Simulation summary

orthorhombic CuSn3O4 (Pmm2) | DFT (r2SCAN) | density of states within about 0.2 eV of the Fermi level: 0.206 states/eV per atom
orthorhombic Fe2CoPt (Amm2), ε_[001] = +3%, uniaxial | EAM (force field) | energy relative to the unstrained cell: 1.089 meV/atom | uniaxial stress, positive in tension: -2.219 GPa
tetragonal La2AsF2Cl (P4mm) | DFT (PBE) | lowest optical phonon at the zone centre (negative if imaginary): 60.50 cm⁻¹
cubic Rb2SnBr6, at 2 GPa | DFT-LDA | calculated band gap: 0.5 eV
CaLaAuSi3 (Amm2), -1.5% biaxial strain in the (001) plane | DFT-LDA | volume: 21 Å³ per atom
trigonal HfTiVN3 (P3m1), (10-10)-plane biaxial strain: -0.8% | PET-OMat-S (machine-learned potential) | volume: 10 Å³ per atom
trigonal CSi3O8 (P3m1) | DFT (PBEsol) | density: 2.047 g/cm³ | mean distance to the nearest neighbour: 1.500 Å | lattice constant a: 5.040 Å | lattice constant c: 8.267 Å | mean distance from the C site to its 4 nearest neighbours: 1.390 Å
trigonal TaMoSe2Te2 (P3m1), (0001)-plane biaxial strain: -1.2% | rev-vdW-DF2 | strain normal to the (0001) plane: 0.448 %
6H-SiC, input structure: variant 1 in space group P63mc | DFT (PBE) (remark: doubtful: it includes the strain energy of another functional's geometry) | energy relative to the P3m1 structure: -0.39 meV/atom
rhombohedral Hf4Pt3NiGe4 (R3m) | SCAN | mean electron effective mass: 1.15 electron masses
monoclinic CoNi3GeSi3 (Pm), (001)-plane biaxial strain: +1% | DFT (PBEsol) | calculated band gap: 0.0 eV
Ta2W3Ge2Si8 (Fmm2), +2% biaxial strain in the (001) plane | MACE-MPA-0 (machine-learned potential) | energy relative to the unstrained cell: 15.96 meV/atom | mean in-plane stress, positive in tension: 8.604 GPa